DFT results

r2SCAN+U predicts that Fe1 Mg2 O6 Sb1 in R3, rhombohedral has a mean Bader charge (Mg) of 1.76 e, a mean Bader charge (Fe) of 1.96 e, a mean Bader charge (Sb) of 3.03 e and a mean Bader charge (O) of -1.42 e.
r²SCAN gives Zn6Al in P4/nbm a mean Bader charge (Zn) of -0.10 e and a mean Bader charge (Al) of 0.60 e.
r2SCAN+rVV10 predicts that Ba1 S1 Se1 Sn1 in P63mc, hexagonal has a mean Bader charge (Ba) of 1.49 e, a mean Bader charge (Sn) of 0.81 e, a mean Bader charge (Se) of -1.06 e and a mean Bader charge (S) of -1.24 e.
r²SCAN gives Nb5Rh6Pd in Immm a mean Bader charge (Nb) of 1.13 e, a mean Bader charge (Rh) of -0.86 e and a mean Bader charge (Pd) of -0.47 e.